Simulation summary

We ran MACE-MPA-0 (machine-learned potential) on triclinic Co4FePtNi12 (P-1, no. 2) and found that its mean atomic volume is 11.3 Å³ per atom.
We ran PBEsol on orthorhombic V5Au (Cmmm, no. 65) and found that its mean atomic volume is 13.5 Å³ per atom.